| Crystal | Space group | Case | Functional | Remark | Result |
|---|---|---|---|---|---|
| TiSi | Pnma | randomly placed Si vacancies, 3.1 per 100 lattice sites, or 6% of the Si sites, begun with parallel moments | r2SCAN on PBEsol geometries | this functional tends to overestimate metals' moments; relaxed without spin | site-averaged absolute magnetic moment 0.03 Bohr magnetons; largest local magnetic moment magnitude 0.65 Bohr magnetons |
| amorphous Ni60Al15C25 | - | melt-quenched, begun with parallel moments | DFT (PBEsol) | some light atoms bonded to each other; a learned potential made the glass | mean on-site moment magnitude 0.00 Bohr magnetons; largest atomic moment (magnitude) 0.00 Bohr magnetons |
| Mo (molybdenum) | Im$\bar{3}$m | Cr randomly substituted for Mo, concentration of 6.0 per 100 lattice sites, magnetic moments initialized parallel | r2SCAN on PBEsol geometries | some moments ended antiparallel, which may not be the lowest order; this functional tends to overestimate metals' moments | site-averaged absolute magnetic moment 0.03 Bohr magnetons; largest local magnetic moment magnitude 0.67 Bohr magnetons |